Computed values

Within DFT-r2SCAN, SrPtZn4 (space group P-6m2) is found to have a shear modulus μ of 28 GPa and a Young modulus of 75 GPa. CoSbSe3 (space group Pnma) (no spin) was studied in r2SCAN+rVV10, where its formation energy from the elements equals -0.30 eV per atom. Within DFT-r2SCAN, the CeSm2Ru2 (11-1) surface (space group C2/c) is found to have a surface energy per unit area of 1.01 J/m2. Within DFT-r2SCAN, Cu2NiS2 (space group P-42_1m) is found to have a maximum on-site magnetic moment of 0.47 μB, a magnetization of 0.00 T, an unsigned degree of spin polarisation at E_F of 0.00 % and a magnetic energy difference ΔE = E_other − E_FM (lowest-energy other order) of -8 meV per magnetic atom. NbVN2 (space group P6_3/mmc) was studied in DFT-PBEsol, where its formation energy from the elements equals -1.20 eV per atom. Within DFT-r2SCAN, Lu6MnCo9Si2 (space group P-3m1) is found to have a K_0 of 130 GPa. ScZrN (space group I-4m2) was studied in DFT-r2SCAN, where its ρ equals 5.13 g/cm3, its formation energy with respect to competing phases equals 87 meV/atom, its energy of cohesion equals 6.21 eV per atom and its Fermi-level density of states equals 0.70 per eV per atom. zinc-blende cobalt(II) oxide was studied in r2SCAN+U, where its ρ equals 5.23 g/cm3 and its formation energy with respect to competing phases equals 11 meV/atom. As measured, CoO (Fm-3m) has a density of 6.47 g/cm³ (293 K). Within r2SCAN+U, CuCoF3 (space group P2_1/m) is found to have a ρ of 4.84 g/cm3 and a formation energy with respect to competing phases of 111 meV/atom. Pd3V2Se8 (space group Pbam) was studied in DFT-r2SCAN, where its average volume per atom equals 22.0 Å³/atom. ZrV2O5 (space group Cmcm) was studied in DFT-HSE06, where its average volume per atom equals 12.3 Å³/atom. MgB2C2 (space group Cmce) was studied in DFT-r2SCAN, where its ρ equals 2.44 g/cm3, its formation energy with respect to competing phases equals -117 meV/atom and its energy of cohesion equals 6.09 eV per atom. Within DFT-r2SCAN, CoSnGe (space group P4/nmm) is found to have a formation energy from the elements of 0.07 eV per atom. Within r2SCAN+U, Mo4TcO14 (space group P3m1) is found to have a ρ of 3.76 g/cm3, a formation energy with respect to competing phases of 50 meV/atom and a Fermi-level density of states of 0.08 per eV per atom. NaMnVF7 (space group Cc) was studied in r2SCAN+U, where its formation energy from the elements equals -3.03 eV per atom. Sn3(PO4)P (space group P3) was studied in r2SCAN+rVV10, where its ρ equals 4.32 g/cm3, its formation energy with respect to competing phases equals 234 meV/atom and its energy of cohesion equals 4.46 eV per atom. CoZnB (space group C2/m) was studied in DFT-r2SCAN, where its average volume per atom equals 9.9 Å³/atom. Within DFT-r2SCAN, Fe3AlC (space group R-3m) is found to have a net magnetic moment μ of 0.00 μB/atom. SrHo2O4 (space group Pnma) was studied in r2SCAN+rVV10, where its formation energy from the elements equals -3.75 eV per atom. Within DFT-r2SCAN, BeMnF6 (space group Cc) is found to have a shear modulus μ of 29 GPa and a Young modulus of 60 GPa. TiTa2O7 (space group C2/c) (NSP calculation) was studied in r2SCAN+rVV10, where its ρ equals 7.66 g/cm3 and its energy of cohesion equals 7.34 eV per atom. Ca5CAs2 (space group P-62m) was studied in DFT-r2SCAN, where its formation energy from the elements equals -0.82 eV per atom. Within DFT-r2SCAN, MoOs8Ir (space group Amm2) is found to have a formation energy from the elements of -0.06 eV per atom. W9Si (space group P4_2/mmc) was studied in DFT-r2SCAN, where its formation energy from the elements equals 0.10 eV per atom.